Simulation summary

compound	space group	functional	remark	mean atomic volume [A^3/atom]
YGaP2	No. 156	r²SCAN+rVV10	-	25.5
inverse Heusler Mn2CoGe	-	PBE	doubtful	11.8